Simulation summary

ordered SnS0.5Se1.5 in No. 164, P-3m1 order with 12% unlike pairs; PBE+D3(BJ); relative energy vs. P3m1 ordering 0.228 meV atom⁻¹
GdNiPb in Pnma; PBE+U; computed gap between occupied and unoccupied bands at the sampled k-points (may overestimate the band gap, reported as 0 below 0.1 eV) 0.00 eV